Simulation summary

1. reactant complex (RC) for the abstraction AlH(CH$_{3}$)$_{2}$(g) + OH(g) → Al(CH$_{3}$)$_{2}$(g) + H$_{2}$O(g), spin doublet: PBE0-D3(BJ)//ωB97X-D3(BJ) (remark: not checked against measurements) ΔH(298 K) relative to separated reactants -218.6 kJ mol⁻¹
2. the product complex of the gas-phase ligand exchange MoOCl4 + AlH(CH3)2 → MoH(O)Cl3 + Al(CH3)2Cl, singlet: r²SCAN-D4//ωB97X-D3(BJ) (remark: not checked against measurements) ΔH(298 K) relative to separated reactants -168.4 kJ mol⁻¹
3. entrance-channel complex of the gas-phase GaF$_{3}$ + Si$_{2}$H$_{6}$ → Ga(SiH$_{3}$)F$_{2}$ + SiH$_{3}$F silylation, singlet spin state: r²SCAN-D4//ωB97X-D3(BJ) (remark: not checked against measurements) ΔH(298 K) relative to separated reactants -45.0 kJ mol⁻¹
4. product complex for the gas-phase ligand-exchange reaction SiCl$_{4}$ + Al(C$_{2}$H$_{5}$)$_{3}$ → SiCl$_{3}$CH$_{2}$CH$_{3}$ + Al(C$_{2}$H$_{5}$)$_{2}$Cl, singlet spin state: PW6B95-D3(BJ)//ωB97X-D3(BJ) (remark: not checked against measurements) ΔH(298 K) relative to separated reactants -152.8 kJ mol⁻¹
5. reactant complex of the gas-phase protolysis CuCl + CH3CH(CH3)OH → Cu(CH3CH(CH3)O) + HCl, singlet spin state: r²SCAN-D4//ωB97X-D3(BJ) (remark: not checked against measurements) ΔH(298 K) relative to separated reactants -148.2 kJ mol⁻¹
6. reactant complex for gas-phase oxidative addition of CH$_{3}$OH to Ru(CO)$_{4}$ to give RuH(CH$_{3}$O)(CO)$_{4}$, singlet spin state: r²SCAN-D4//ωB97X-D3(BJ) (remark: not checked against measurements) ΔH(298 K) relative to separated reactants -40.3 kJ mol⁻¹
7. pre-reactive complex for gas-phase ligand exchange between RhF$_{6}$ and Si$_{2}$H$_{6}$ to form RhHF$_{5}$ and SiH$_{3}$SiH$_{2}$F, spin quartet: PW6B95-D3(BJ)//ωB97X-D3(BJ) (remark: not checked against measurements) ΔH(298 K) relative to separated reactants -233.5 kJ mol⁻¹
8. intermediate in the gas-phase addition of BH$_{3}$ to RuOF$_{4}$ to form RuH(BH$_{2}$O)F$_{4}$, singlet, both breaking and forming bonds present: PBE0-D3(BJ)//ωB97X-D3(BJ) (remark: not checked against measurements; spin-contaminated) ΔH(298 K) relative to separated reactants -48.9 kJ mol⁻¹